First-principles data

GdTaO4 (Cmc21) by HSE06 hybrid DFT -> computed lowest direct bandgap 5.34 eV, computed band gap with SOC 5.04 eV
FeVTe2 (P21/c) by HSE06 hybrid DFT -> computed lowest direct bandgap 0.55 eV
cubic manganese hexafluorozirconate by HSE06 hybrid DFT -> computed lowest direct bandgap 5.94 eV
low-temperature LiGaSi₂O₆ clinopyroxene by r2SCAN meta-GGA -> computed lowest direct bandgap 5.43 eV
C₁₁H₁₁NO₅Zn (P2₁, #4) by HSE06 hybrid DFT -> computed lowest direct bandgap 5.12 eV, computed band gap with SOC 5.07 eV
Sr₂MnWO₆ (C2/m, #12) by HSE06 hybrid DFT -> computed lowest direct bandgap 3.04 eV, computed band gap with SOC 2.99 eV
uranyl iodate (P2₁/c, #14) by HSE06 hybrid DFT -> computed lowest direct bandgap 4.27 eV, computed band gap with SOC 3.89 eV, computed direct gap Eg,dir with spin-orbit coupling included 3.98 eV
CsPO₂N₂H₄ (P4₃2₁2, #96) by HSE06 hybrid DFT -> computed lowest direct bandgap 6.36 eV, computed band gap with SOC 6.36 eV
Cs3Pr2ErTe6 (C2/m) by HSE06 hybrid DFT (remark: 4f levels left out) -> computed lowest direct bandgap 2.44 eV, computed band gap with SOC 1.60 eV, computed direct gap Eg,dir with spin-orbit coupling included 2.32 eV
UIBr₂ (Cmcm, #63) by HSE06 hybrid DFT -> computed lowest direct bandgap 1.66 eV
Fr₂HoAgBr₆ (Fm-3m, #225) by HSE06 hybrid DFT (remark: 4f levels left out) -> computed lowest direct bandgap 4.97 eV, computed band gap with SOC 4.39 eV, computed direct gap Eg,dir with spin-orbit coupling included 4.89 eV
Ca₅PaN₅ (C2/m, #12) by r2SCAN meta-GGA -> computed lowest direct bandgap 0.20 eV, computed band gap with SOC 0.00 eV